MoSeS/PtSeTe heterobilayer / r²SCAN+rVV10 / binding energy 16.3 meV/Å² / spacing 3.54 Å / interface dipole 0.196 eV